Computed values

Ir2 S4 Sr1 (space group P2_1/m) by r2SCANh -> E_f -1.08 eV per atom
Cs4 Mg1 S3 (space group P-1) by HSE06 hybrid DFT -> computed VBM–CBM gap 3.45 eV
Mg3 O4 Zn1 (space group Pmmm) by evGW0 from r2SCAN -> minimum direct band gap (evGW0) 6.80 eV
C13 Ta15 (space group Immm), (130) surface plane by DFT (PBEsol) -> work function 3.74 eV
Sr12Ge3SiO8 (space group I23) by r2SCAN meta-GGA -> modulus of rigidity 37 GPa, modulus of elasticity in tension 92 GPa
Li2Ni2(SO4)3 (space group C2/c) by r2SCAN+U -> E_f -1.73 eV per atom
Ge3 N12 Ti14 (space group P-6m2) by r2SCAN meta-GGA -> modulus of rigidity 152 GPa, modulus of elasticity in tension 377 GPa
O5 Si1 W1 (space group I4/m) by HSE06 hybrid DFT -> computed VBM–CBM gap 3.52 eV
Ag2 Mn1 O6 Te1 (space group P-31c) by r2SCAN+U -> volumetric mass density 6.45 g cm⁻³, energy relative to the most stable decomposition products -37 meV per atom
Ag1 Rb1 S2 Te1 Zr1 (space group P2_1/m) by r2SCAN meta-GGA -> volumetric mass density 4.89 g cm⁻³, energy relative to the most stable decomposition products 16 meV per atom, cohesive energy per atom 4.20 eV per atom, N(EF) 0.10 per eV per atom
Y2Zr7N10 (space group P-1) by r2SCAN meta-GGA -> volumetric mass density 6.40 g cm⁻³, energy relative to the most stable decomposition products 38 meV per atom, cohesive energy per atom 6.95 eV per atom, N(EF) 0.21 per eV per atom
open-framework silicon (Si24) by r2SCAN meta-GGA -> computed VBM–CBM gap 0.71 eV; vs lab value: band gap = 1.3 eV (open-framework Si24, quasidirect)
Ca1 Pt2 Sb2 Y1 (space group P-4m2) by r2SCAN meta-GGA -> modulus of rigidity 39 GPa, modulus of elasticity in tension 102 GPa
Os1 P4 Si2 (space group Cc) by r2SCAN meta-GGA -> bulk modulus 153 GPa
Ga1 Ni5 Rh2 (space group P4/mmm) by r2SCAN meta-GGA -> atomic volume 11.8 Å^3/atom
YHf3N5 (space group Cmcm) by HSE06 hybrid DFT -> computed VBM–CBM gap 1.14 eV